formula	case	theory	remark	smallest of the three pseudocubic lattice parameters [Å]	pseudocubic lattice parameter b$_{pc}$, with a$_{pc}$ ≤ b$_{pc}$ ≤ c$_{pc}$ [Å]	long-axis lattice parameter of the pseudocubic cell [Å]
P42/nmc ZrO$_{2}$ containing 6.25 cation% Ge and non-compensating O vacancies on 1.56% of the O sublattice	fully relaxed, single Zr$_{30}$Ge$_{2}$O$_{63}$ SQS	LDA	not checked against measurements	5.026	5.035	5.105
Gd-substituted m-phase ZrO$_{2}$ (P21/c) with a Gd cation fraction of 18.8% and a compensating O-vacancy fraction of 4.69%	fully relaxed, single Zr$_{26}$Gd$_{6}$O$_{61}$ SQS	LDA	not checked against measurements	5.168	5.196	5.291
tetragonal (P42/nmc) phase of ZrO$_{2}$ doped with Ba on 3.12% of cation sites, with 1.56% of the O sites vacant for charge compensation	in-plane cell vectors of the polar phase's (001) plane scaled by 0% biaxial strain, own orientation of lowest energy, one special quasi-random Zr$_{31}$BaO$_{63}$ cell	r2SCAN+rVV10	not checked against measurements	5.062	5.109	5.291
tetragonal (P42/nmc) phase of Hf$_{0.5}$Zr$_{0.5}$O$_{2}$ doped with Yb on 6.25% of cation sites, with 1.56% of the O sites vacant for charge compensation	fully relaxed, single Hf$_{15}$Zr$_{15}$Yb$_{2}$O$_{63}$ SQS	GGA-PBEsol	not checked against measurements	5.069	5.075	5.150
tetragonal (P42/nmc) Hf$_{0.5}$Zr$_{0.5}$O$_{2}$ co-doped with 6.25 at.% La and 6.25 at.% Ta (cation basis)	fully relaxed, single Hf$_{14}$Zr$_{14}$La$_{2}$Ta$_{2}$O$_{64}$ SQS	LDA	not checked against measurements	5.051	5.065	5.131
monoclinic (P21/c) HfO2 with Gd on 6.25% of the cation sites and compensating vacancies on 1.56% of the O sites	clamped to the polar phase's (001) plane at -2% biaxial strain, in its own lowest orientation, one quasi-random Hf30Gd2O63 cell	r2SCAN+rVV10	not checked against measurements	4.936	5.146	5.372
tetragonal (P42/nmc) HfO2 with Co on 6.25% of the cation sites and compensating vacancies on 3.12% of the O sites	stress-free, one quasi-random Hf30Co2O62 cell	GGA-PBEsol	not checked against measurements; the tetragonal cell is distorted, and is tetragonal only on average	5.054	5.059	5.134
antipolar orthorhombic (Pbca) Hf0.5Zr0.5O2 with La on 12.5% of the cation sites, Ce on 6.25% of the cation sites and compensating vacancies on 3.12% of the O sites	stress-free, one quasi-random Hf13Zr13La4Ce2O62 cell	GGA-PBEsol	not checked against measurements; the antipolar phase is strongly distorted	5.142	5.168	5.258
tetragonal (P42/nmc) phase of Hf$_{0.5}$Zr$_{0.5}$O$_{2}$ doped with In on 18.8% of cation sites, with 4.69% of the O sites vacant for charge compensation	fully relaxed, single Hf$_{13}$Zr$_{13}$In$_{6}$O$_{61}$ SQS	r²SCAN	not checked against measurements; the tetragonal cell is distorted, and is tetragonal only on average; nearer to cubic than to tetragonal	5.116	5.116	5.136
antipolar orthorhombic (Pbca) Hf0.5Zr0.5O2 with Y on 6.25% of the cation sites and Ta on 6.25% of the cation sites	stress-free, one quasi-random Hf14Zr14Y2Ta2O64 cell	r²SCAN	not checked against measurements	5.036	5.091	5.252
monoclinic P21/c phase of HfO$_{2}$ with 3.12% of the O atoms removed for charge compensation and 12.5% of the cations replaced by Al, layer by layer, in adjacent cation planes normal to the b axis of the ferroelectric phase	variable-cell relaxation to zero stress, Hf$_{28}$Al$_{4}$O$_{62}$ supercell	HSE	not checked against measurements	5.104	5.125	5.299
ZrO$_{2}$ in the monoclinic P21/c phase with Ge on 6.25% of cation sites, the dopants occupying adjacent cation planes in turn, planes perpendicular to the polar-phase b axis	variable-cell relaxation to zero stress, Zr$_{30}$Ge$_{2}$O$_{64}$ supercell	r²SCAN	not checked against measurements	5.142	5.167	5.373
polar orthorhombic (Pca21) Hf$_{0.5}$Zr$_{0.5}$O$_{2}$ with Ga on 6.25% of the cation sites and compensating vacancies on 1.56% of the O sites	in-plane cell vectors of the polar phase's (001) plane scaled by +2% biaxial strain, own orientation of lowest energy, one special quasi-random Hf$_{15}$Zr$_{15}$Ga$_{2}$O$_{63}$ cell	r²SCAN	not checked against measurements	4.987	5.139	5.369
Y-substituted m-phase Hf$_{0.5}$Zr$_{0.5}$O$_{2}$ (P21/c) with an Y cation fraction of 6.25% and a compensating O-vacancy fraction of 1.56%	in-plane cell vectors of the polar phase's (001) plane scaled by 0% biaxial strain, own orientation of lowest energy, one special quasi-random Hf$_{15}$Zr$_{15}$Y$_{2}$O$_{63}$ cell	LDA	not checked against measurements	5.012	5.207	5.252
In-Ta co-doped m-Hf$_{0.5}$Zr$_{0.5}$O$_{2}$ (P21/c), 12.5 cat% In and 12.5 cat% Ta	fully relaxed, single Hf$_{12}$Zr$_{12}$In$_{4}$Ta$_{4}$O$_{64}$ SQS	r²SCAN	not checked against measurements	5.124	5.187	5.312
Sb-doped Pbcn Hf$_{0.5}$Zr$_{0.5}$O$_{2}$ (6.25 cat.% Sb) with compensating O vacancies on 1.56% of O sites	fully relaxed, single Hf$_{15}$Zr$_{15}$Sb$_{2}$O$_{63}$ SQS	r2SCAN+rVV10	not checked against measurements	4.982	5.210	5.661
tetragonal (P42/nmc) phase of Hf$_{0.5}$Zr$_{0.5}$O$_{2}$ doped with Sc on 6.25% of cation sites, with 1.56% of the O sites vacant for charge compensation	in-plane cell vectors of the polar phase's (111) plane scaled by -1% biaxial strain, own orientation of lowest energy, one special quasi-random Hf$_{15}$Zr$_{15}$Sc$_{2}$O$_{63}$ cell	GGA-PBEsol	not checked against measurements	5.057	5.060	5.152
monoclinic P21/c HfO$_{2}$ with 12.5% of the cation sites substituted by Mo and 6.25% left vacant for charge compensation	fully relaxed, single Hf$_{26}$Mo$_{4}$O$_{64}$ SQS	GGA-PBEsol	not checked against measurements	5.063	5.151	5.287
Y-Nb co-doped m-HfO$_{2}$ (P21/c), 6.25 cat% Y and 6.25 cat% Nb	in-plane cell vectors of the polar phase's (001) plane scaled by -2% biaxial strain, own orientation of lowest energy, one special quasi-random Hf$_{28}$Y$_{2}$Nb$_{2}$O$_{64}$ cell	r2SCAN+rVV10	not checked against measurements	4.930	5.135	5.340
tetragonal (P42/nmc) ZrO$_{2}$ co-doped with 6.25 at.% Sc and 3.12 at.% Mo (cation basis)	fully relaxed, single Zr$_{29}$Sc$_{2}$MoO$_{64}$ SQS	r2SCAN+rVV10	not checked against measurements	5.080	5.081	5.192
Gd-substituted m-phase Hf$_{0.5}$Zr$_{0.5}$O$_{2}$ (P21/c) with a Gd cation fraction of 12.5% and a compensating O-vacancy fraction of 3.12%	fully relaxed, single Hf$_{14}$Zr$_{14}$Gd$_{4}$O$_{62}$ SQS	r2SCAN+rVV10	not checked against measurements	5.165	5.231	5.315
antipolar orthorhombic (Pbca) ZrO2 with Ga on 6.25% of the cation sites and Ta on 6.25% of the cation sites	stress-free, one quasi-random Zr28Ga2Ta2O64 cell	LDA	not checked against measurements	4.960	5.010	5.184
tetragonal (P42/nmc) phase of ZrO$_{2}$ doped with Al on 6.25% of cation sites, with 1.56% of the O sites vacant for charge compensation	in-plane cell vectors of the polar phase's (001) plane scaled by +1% biaxial strain, own orientation of lowest energy, one special quasi-random Zr$_{30}$Al$_{2}$O$_{63}$ cell	r2SCAN+rVV10	not checked against measurements; the tetragonal cell is distorted, and is tetragonal only on average	5.051	5.094	5.309
tetragonal (P42/nmc) phase of HfO$_{2}$ doped with Mg on 3.12% of cation sites, with 1.56% of the O sites vacant for charge compensation	in-plane cell vectors of the polar phase's (001) plane scaled by -1% biaxial strain, own orientation of lowest energy, one special quasi-random Hf$_{31}$MgO$_{63}$ cell	GGA-PBEsol	not checked against measurements; the tetragonal cell is distorted, and is tetragonal only on average	4.965	5.114	5.168